1. KLaTi2O6 (I-42m): GGA-PBEsol unit-cell edge length a 5.464 Å, unit-cell edge length c 7.845 Å, ρ 5.242 g/cc, average nearest-neighbor distance 2.078 Å, minimum nearest-neighbour distance 1.954 Å